Computed values

Compound  Case  Functional  Remark  Si 2p3/2 XPS peak position on a binding-energy scale zeroed at the adsorbate-free surface's vacuum level and calibrated with one measured line [eV]  ΔE_B(Si 2p3/2) relative to the substrate line [eV]
Si(100)-(2×1), with one NH2 and one H on each dimer, and every NH2 on the same side of the row  surface Si atom (bonded to H and 2 Si, and to F of the adsorbate; 1.6 Å below the adsorbate-free surface's top heavy atom) beside reacted F2 (split into 2 × F (on Si)), coverage 0.85 per nm²  PBEsol ΔSCF on r²SCAN+rVV10 geometries  other products may be lower  104.66  1.27